Simulation summary

| crystal | symmetry | case | theory | remark | net spin moment of the cell [μB] | largest spin moment on one atom [μB] |
|---|---|---|---|---|---|---|
| RbK2I3 | #164 | neutral V_{Rb} center, cell size N_atoms = 24 | r2SCAN+D3(BJ)-ATM | - | 0.916 | 0.115 |
| Sc4In3AlN8 | #25 | C_{N} center (site 3 of 6), 1 of 16 replaced | r2SCAN+D3(BJ)-ATM | doubtful | 0.094 | 0.028 |
| Ba4NiSbO8 | #10 | Lu_{Ba} center (site 2 of 2), 1 of 8 replaced | TASK | - | 3.001 | 1.379 |
| copper(II) metasilicate | #51 | Al_{Si} center, x_Al = 25% | rVV10 | not the ground state | 3 | 0.502 |